1. sixth transition state in the aqueous cleavage of the Si-N bond of Si(NH2)2(OH)-NHSiH3 (a cluster model of silicon nitride) by acetic acid, 3 further explicit waters, etchant at 1 mol/L, associative path; at this point: H transfer: B3LYP-D4/C-PCM interatomic distance r(Si-N) for the bond to the departing group 1.974 Å, imaginary frequency magnitude 916 1/cm
2. second intermediate in the aqueous cleavage of the Si-N bond of Si(NHSiH3)2F-NHSiH3 (a cluster model of silicon nitride) by water (helped by NH4⁺), 3 further explicit waters, etchant at 1 mol/L, associative path; at this point: adduct: B3LYP-D4/C-PCM interatomic distance r(Si-N) for the bond to the departing group 1.884 Å, new Si–O bond length 1.862 Å, angle between the newly bound group and the leaving group at the reaction center 89 deg